Calculated properties

## tetragonal Ca2Cu3AgGe4 [P-4m2, #115]
r2SCAN meta-GGA results
nearest neighbours (Cu–Ge): 2.37 Å
nearest neighbours (Ag–Ge): 2.56 Å
nearest neighbours (Ca–Ge): 3.16 Å

## trigonal NbMoGaC [P-3m1, #164]
r2SCAN meta-GGA results
nearest neighbours (Mo–C): 2.12 Å
nearest neighbours (Nb–C): 2.18 Å
nearest neighbours (Mo–Ga): 2.74 Å

## hexagonal Hf6CoSi2 [P-62m, #189]
r2SCAN meta-GGA results
nearest neighbours (Hf–Co): 2.54 Å
nearest neighbours (Hf–Si): 2.84 Å

## monoclinic FrCr3S5 [C2/m, #12]
r2SCAN meta-GGA results
nearest neighbours (Cr–S): 2.36 Å
nearest neighbours (Fr–S): 3.44 Å

## C20H14N4 [P-1]
r2SCAN+rVV10 results
nearest neighbours (C–H): 1.08 Å
nearest neighbours (C–N): 1.31 Å
nearest neighbours (C–C): 1.37 Å

## rhombohedral Na3Mn3CrSe8 [R-3m, #166]
r2SCAN meta-GGA results
nearest neighbours (Cr–Se): 2.55 Å
nearest neighbours (Mn–Se): 2.56 Å
nearest neighbours (Na–Se): 2.95 Å

## Ba3Zn2Sn2 [C2/m]
r2SCAN meta-GGA results
nearest neighbours (Zn–Sn): 2.81 Å
nearest neighbours (Ba–Zn): 3.31 Å

## AgTi2(AsO4)3 [R-3c]
r2SCAN meta-GGA results
nearest neighbours (As–O): 1.67 Å
nearest neighbours (Ti–O): 1.90 Å
nearest neighbours (Ag–O): 2.50 Å

## monoclinic Mn2VBr6 [C2/m, #12]
r2SCAN+U+rVV10 results
nearest neighbours (V–Br): 2.65 Å
nearest neighbours (Mn–Br): 2.69 Å

## orthorhombic VCo5Ni6 [Immm, #71]
r2SCAN meta-GGA results
nearest neighbours (Co–Co): 2.42 Å
nearest neighbours (Ni–Ni): 2.43 Å
nearest neighbours (V–Co): 2.46 Å

## trigonal WMoTeSe3 [P3m1, #156]
r2SCAN+rVV10 results
nearest neighbours (Mo–Se): 2.54 Å
nearest neighbours (W–Se): 2.54 Å
nearest neighbours (W–Te): 2.70 Å

## orthorhombic BaSc4O6 [Cmcm, #63]
r2SCAN meta-GGA results
nearest neighbours (Sc–O): 2.04 Å
nearest neighbours (Ba–O): 2.62 Å

## hexagonal Ta2PtGa3 [P63/mmc, #194]
r2SCAN meta-GGA results
nearest neighbours (Ga–Ga): 2.47 Å
nearest neighbours (Pt–Ga): 2.53 Å
nearest neighbours (Ta–Ta): 2.85 Å

## triclinic C16H14BrCuN2O [P-1, #2]
r2SCAN+rVV10 results
nearest neighbours (H–C): 1.08 Å
nearest neighbours (C–O): 1.23 Å
nearest neighbours (N–C): 1.30 Å
nearest neighbours (C–C): 1.38 Å
nearest neighbours (N–Cu): 1.92 Å
nearest neighbours (Cu–Br): 2.38 Å

## monoclinic PtGeAs [P21/c, #14]
r2SCAN meta-GGA results
nearest neighbours (Pt–Ge): 2.46 Å
nearest neighbours (Ge–As): 2.47 Å

## triclinic PdCu7Zn4 [P-1, #2]
r2SCAN meta-GGA results
nearest neighbours (Cu–Cu): 2.50 Å
nearest neighbours (Cu–Zn): 2.55 Å
nearest neighbours (Pd–Zn): 2.59 Å

## tetragonal NH4CsBr2 [I41/amd, #141]
r2SCAN meta-GGA results
nearest neighbours (N–H): 1.02 Å
nearest neighbours (H–Br): 2.72 Å
nearest neighbours (Cs–Br): 3.54 Å

## SrMgIr [Pnma]
r2SCAN meta-GGA results
nearest neighbours (Mg–Ir): 2.72 Å
nearest neighbours (Sr–Ir): 3.11 Å

## cubic Nd3Fe5O12 [Ia-3d, #230]
r2SCAN+U results
nearest neighbours (Fe–O): 1.88 Å
nearest neighbours (Nd–O): 2.43 Å

## tetragonal FeNi5Zn4 [P4/mmm, #123]
r2SCAN meta-GGA results
nearest neighbours (Fe–Ni): 2.46 Å
nearest neighbours (Ni–Zn): 2.48 Å

## monoclinic C10H10N4O6Zn [P21/c, #14]
r2SCAN+rVV10 results
nearest neighbours (O–H): 0.98 Å
nearest neighbours (C–H): 1.08 Å
nearest neighbours (C–O): 1.24 Å
nearest neighbours (N–N): 1.32 Å
nearest neighbours (C–N): 1.33 Å
nearest neighbours (Zn–N): 2.06 Å

## monoclinic Tl2BaTcBr8 [P2/m, #10]
r2SCAN+rVV10 results
nearest neighbours (Tc–Br): 2.47 Å
nearest neighbours (Tl–Br): 3.17 Å
nearest neighbours (Ba–Br): 3.24 Å

## monoclinic Tl2HgCdF6 [C2/m, #12]
r2SCAN meta-GGA results
nearest neighbours (Cd–F): 2.22 Å
nearest neighbours (Hg–F): 2.27 Å
nearest neighbours (Tl–F): 2.77 Å

## tetragonal ordered YIn0.75Ga0.25 [P4/mmm, #123]
r2SCAN meta-GGA results
nearest neighbours (Y–Ga): 3.12 Å
nearest neighbours (Y–In): 3.24 Å